monoclinic TaNb₂W₃C₅ (space group Cm, #8) by DFT (PBE) => density of states within about 0.4 eV of the Fermi energy 0.392 states/eV per atom
orthorhombic ordered LaAl₁.₅In₀.₅ (space group Pmm2, #25), Ge at the Al position (next to 3 Al), 1 out of 12 by DFT (PBEsol) => density of states within about 0.4 eV of the Fermi energy 0.637 states/eV per atom
trigonal Ba₂ReGeO₆ (space group P-3m1, #164) by DFT (PBEsol) => density of states within about 0.4 eV of the Fermi energy 0.206 states/eV per atom, near-EF spin polarization 44.10 %, highest spin magnetic moment among all atomic sites 1.877 Bohr magnetons
monoclinic CoAuC₂Se₂ (space group Pc, #7) by DFT (PBE) => mean atomic volume 13.8 Å³/atom
monoclinic TaNbO₅ (space group P2/m, #10), W at the Nb position, 1 out of 4 by DFT (PBEsol) (remark: doubtful) => calculated largest Eg near the Fermi energy 1.723 eV
TaNbN2 (space group Pmm2), O substituting for N (next to 2 Nb and 4 Ta), 6.25% O by optB88-vdW => density of states within about 0.4 eV of the Fermi energy 0.081 states/eV per atom
tetragonal chromium nitride (space group I4/mmm, #139) by DFT (PBE) (remark: doubtful) => density of states within about 0.4 eV of the Fermi energy 0.532 states/eV per atom
trigonal ordered In₀.₇₅Ga₀.₂₅Se (space group P3m1, #156), P at the Se position (site 1 of 4), 1 out of 16 by r²SCAN+D4 (remark: doubtful: it includes the strain energy of another functional's geometry) => substitution energy E_sub 1.89 eV
rhombohedral La₂GeBr₂ (space group R-3m, #166), sheet, 1 layer thick by BLYP+D3 => calculated band gap 0.50 eV
C11b HfPd₂, (110)-oriented surface, 4.8 Å slab by DFT (PBE) => E_vac − EF 4.18 eV
HfTiN2 (space group P4/nmm), (100) surface, 9.4 Å film by rev-vdW-DF2 (remark: doubtful: it includes the strain energy of another functional's geometry) => E_surf 2.95 J m-2
orthorhombic ordered W₀.₅Mo₀.₅ (space group Cmme, #67), (010)-oriented surface, 6.7 Å slab by DFT (PBEsol) => E_surf 3.38 J m-2